## Li$_{3}$Pb in Fm$\bar{3}$m
DFT (r2SCAN) results
superconducting temperature at other mu star (0.10): 1.2 K
superconducting temperature at other mu star (0.16): 0.32 K

## LiN in Immm
DFT (r2SCAN) results
superconducting temperature at other mu star (0.10): 0.11 K
superconducting temperature at other mu star (0.16): 0.00 K

## La$_{2}$IrPt$_{3}$Al$_{4}$ in P$\bar{4}$m2
PBEsol+SOC results
superconducting temperature at other mu star (0.10): 1.9 K
superconducting temperature at other mu star (0.16): 0.68 K

## cubic Laves phase NaAu$_{2}$
DFT (r2SCAN) results
superconducting temperature at other mu star (0.10): 0.00 K
superconducting temperature at other mu star (0.16): 0.00 K

## LaRh in Cmcm
DFT (r2SCAN) results
superconducting temperature at other mu star (0.10): 0.00 K
superconducting temperature at other mu star (0.16): 0.00 K

## HfCuGe in I4/mmm
PBEsol+SOC results
superconducting temperature at other mu star (0.10): 0.00 K
superconducting temperature at other mu star (0.16): 0.00 K

## SrPtAs in P6$_{3}$/mmc
DFT (r2SCAN) results
superconducting temperature at other mu star (0.10): 5.2 K
superconducting temperature at other mu star (0.16): 3.1 K

## Ca$_{2}$Pt$_{2}$Ga in C2/c
PBEsol+SOC results
superconducting temperature at other mu star (0.10): 0.00 K
superconducting temperature at other mu star (0.16): 0.00 K

## HfTi$_{2}$N$_{3}$ in Immm
PBEsol+SOC results
superconducting temperature at other mu star (0.10): 10 K
superconducting temperature at other mu star (0.16): 5.1 K

## PtTe in R$\bar{3}$m
PBEsol+SOC results
superconducting temperature at other mu star (0.10): 0.79 K
superconducting temperature at other mu star (0.16): 0.18 K

## W2C in P-31m
DFT (r2SCAN) results
superconducting temperature at other mu star (0.10): 15 K
superconducting temperature at other mu star (0.16): 11 K

## IrSn$_{2}$ in Fm$\bar{3}$m
DFT (r2SCAN) results
superconducting temperature at other mu star (0.10): 1.2 K
superconducting temperature at other mu star (0.16): 0.30 K

## La2Ni2GeAs in P-6m2
DFT (r2SCAN) results
superconducting temperature at other mu star (0.10): 0.13 K
superconducting temperature at other mu star (0.16): 0.00 K

## MoCoB in Pnma
DFT (r2SCAN) results
superconducting temperature at other mu star (0.10): 0.00 K
superconducting temperature at other mu star (0.16): 0.00 K

## PtSi in Cmcm
DFT (r2SCAN) results
superconducting temperature at other mu star (0.10): 1.0 K
superconducting temperature at other mu star (0.16): 0.23 K

## La5BiTe4 in I4/mmm
DFT (r2SCAN) results
superconducting temperature at other mu star (0.10): 0.23 K
superconducting temperature at other mu star (0.16): 0.00 K